First-principles data

HSE gives a chromium interstitial in diamond cubic Si in No. 227 (charge +1, spin 5/2, about Td symmetry, nucleus: Si with 4 Si at 2.33 to 2.42 Å and 1 Cr at 2.47 Å, 2.47 Å from the atom with the most spin, mean of 4 alike) (remark: the isotropic part lacks core polarization) a ²⁹Si isotropic hyperfine coupling constant of 8.13 MHz and an anisotropic ²⁹Si hyperfine constant b (A∥ = a + 2b) of 0.69 MHz.
r²SCAN on HSE06 geometries gives interstitial C in 3C-SiC in F-43m (3C polytype, charge 0, spin 1, about D2d symmetry, nucleus: Si with 4 C at 1.87 to 1.89 Å, 7.33 Å from the atom with the most spin, mean of 8 alike) (remark: the isotropic part lacks core polarization) a ²⁹Si isotropic hyperfine coupling constant of -4.09 MHz and an anisotropic ²⁹Si hyperfine constant b (A∥ = a + 2b) of -0.09 MHz.